Simulation summary

Cd$_{2}$Ba$_{2}$Se$_{3}$SO$_{16}$ (P1, #1) by r2SCAN -> BaCdS$_{2}$O$_{8}$–BaCdSe$_{2}$O$_{8}$ mixing energy (R-3 endmembers as reference) 1.881 meV atom⁻¹